DFT results

Ta2Nb2WC5 (space group Imm2) was studied in BLYP (remark: doubtful: it includes the strain energy of another functional's geometry), where its ΔEf equals -0.49 eV per atom.

Within r²SCAN, cubic CuNi4FeS8 (space group F-43m, cubic) (remark: doubtful: it includes the strain energy of another functional's geometry) is found to have a ΔEf of -0.41 eV per atom.

monoclinic TiHfSe2Te2 (space group Pm, monoclinic) was studied in WC (remark: doubtful: it includes the strain energy of another functional's geometry), where its ΔEf equals -0.99 eV per atom.

trigonal CsTlTiH6 (space group P3m1, trigonal) was studied in GGA-PBEsol, where its ΔEf equals 0.04 eV per atom.